Computed values

- gaseous NiCl2, 10 Pa in 100 Pa of N2: unimolecular rate theory on r2SCAN-D4//PBE0-D3(BJ) (remark: the same calculation in ωB97M-V missed its lab check on main-group rates; the vapour is mostly oligomers, which may decompose faster; faster routes may be missing) log10 of an upper bound on the total one-step unimolecular decomposition rate by way of monomers in s⁻¹ at 100 °C -49.0, log10 of an upper bound on the total one-step unimolecular decomposition rate by way of monomers in s⁻¹ at 200 °C -35.1, log10 of an upper bound on the total one-step unimolecular decomposition rate by way of monomers in s⁻¹ at 300 °C -26.2, log10 of an upper bound on the total one-step unimolecular decomposition rate by way of monomers in s⁻¹ at 400 °C -20.6